Simulation summary

ordered MgS₀.₅Se₀.₅ in P4/mmm, uniaxial strain ε = +1.5% along [110] / MACE-MPA-0 (machine-learned potential) (remark: without LO-TO splitting) / ω_max(Γ): 258 cm-1